DFT results

- AlN(10-10), with one OH on each top Al and one H on each top N, Al atom (bonded to 2 C and Cl, and to O of the surface) of intact adsorbed AlMe2Cl, coverage 1.08 per nm²: r²SCAN on r²SCAN+rVV10 geometries (remark: the surface is metastable, as it has a lower form) ground-state Bader charge of Al 2.34 e, net Bader charge of the core-ionized aluminum atom, core-hole charge included 2.48 e, Bader electron gain ΔN of the adsorbate in response to core ionization (overestimates the transferred charge) 0.14
- clean Al(111) surface, surface Al atom (bonded to 8 Al, and to Ru of the adsorbate; 0.2 Å above the adsorbate-free surface's top heavy atom) beside the adsorbed product of the step RuCp2 → Ru(C5H5)* + C5H5*, coverage 0.91 × 10¹⁴ cm⁻²: r²SCAN on r²SCAN+rVV10 geometries (remark: the product may have lower forms) ground-state Bader charge of Al 0.69 e, net Bader charge of the core-ionized aluminum atom, core-hole charge included -0.70 e
- bare a-Al2O3, surface Al atom (bonded to 3 O, and to S of the adsorbate; 0.2 Å below the adsorbate-free surface's top heavy atom) beside intact adsorbed EtSH, coverage 0.90 × 10¹⁴ cm⁻²: r²SCAN on r²SCAN+rVV10 geometries (remark: one small patch, and a learned potential made the glass; at best metastable, as a reacted form is lower) ground-state Bader charge of Al 2.44 e, net Bader charge of the core-ionized aluminum atom, core-hole charge included 2.81 e